| formula | symmetry | theory | result |
|---|---|---|---|
| CrGeO6Sn | P42nm | DFT-HSE06 | computed Eg 2.01 eV |
| TaTiW6 | P4/mmm | DFT-r2SCAN | imaginary dielectric function ε2 (interband only) at 0.5 eV 63; imaginary dielectric function ε2 (interband only) at 0.75 eV 35; imaginary dielectric function ε2 (interband only) at 1 eV 20; imaginary dielectric function ε2 (interband only) at 1.25 eV 25; imaginary dielectric function ε2 (interband only) at 1.5 eV 29; imaginary dielectric function ε2 (interband only) at 2 eV 21 |